First-principles data

tetragonal In2 N4 Sc1 Y1 (I4/mmm, tetragonal), pressurized to 8 GPa; HSE06; computed energy band gap 1.25 eV
trigonal Al3 Ga2 In1 Sb6 (P3m1, trigonal), (11-20) biaxial strain, ε = -2%; r2SCAN; cell parameter a 4.351 Å; length of lattice vector c 21.14 Å; calculated density 5.024 g/cm³; mean distance to the closest neighbouring atom 2.642 Å; shortest Ga–neighbor distance in the first coordination shell 2.626 Å; distance from Ga to its farthest first-shell neighbor 2.675 Å
hexagonal S2 Ti1 (P63mc, hexagonal), (0001) biaxial strain, ε = +1.6%; HSE06+D3(BJ); computed energy band gap 0.73 eV; vs measured: unstrained S2 Ti1 (C6, P-3m1): optical gap = 0.7 eV (298 K, Ti1+xS2, x near 0)
tetragonal Ga2 Li1 Na1 Se4 (I-4, tetragonal); PBEsol; formation energy per atom -0.84 eV atom⁻¹
orthorhombic Al3 In1 P4 (Pmm2, orthorhombic), keeping the InAl3As4 lattice; HISS; computed energy band gap 2.64 eV
cubic As1 Cs1 Na2 (Fm-3m, cubic); HSE06; calculated density 3.657 g/cm³; mean distance to the closest neighbouring atom 3.345 Å; cell parameter a 7.725 Å; average distance from the As site to its 8 nearest neighbors 3.345 Å
rhombohedral Cd1 Ni2 Sr1 (R-3m, rhombohedral); LDA; atomic volume 20.1 Å³ per atom
rhombohedral Cd5 S1 Se2 Te2 (R3m, rhombohedral); r2SCAN; atomic volume 24.4 Å³ per atom
rhombohedral As2 Ca1 In2 (R-3m, rhombohedral); PET-OMAD-S (machine-learned potential); atomic volume 26.3 Å³ per atom
VPb2Cl6 (C2/m); HSE12s; magnetic moment 0.33 Bohr magnetons per atom
hexagonal Ru5 W1 (P-62m, hexagonal); HISS; D(E) averaged from about 0.2 eV below to about 0.2 eV above EF 0.564 states/eV per atom
rhombohedral Al4 Pt1 Si1 (R-3m, rhombohedral); PBEsol; atomic volume 17.5 Å³ per atom
Rb2AsF5 (I4mm); LDA; formation energy per atom -2.68 eV atom⁻¹
ZrRuNiZn (F-43m); PBEsol; Debye temperature from elastic constants 340.5 K
hexagonal I1 Mg1 N1 Sr1 (P-6m2, hexagonal); PET-OMat-S (machine-learned potential); bulk elastic modulus 49 GPa
orthorhombic Br2 H5 N1 (Imm2, orthorhombic); HSE06+BSE; binding energy of the lowest Q = 0 exciton 0.951 eV; first bright exciton energy EX 4.789 eV; RI at 589 nm (incl. excitons) 1.827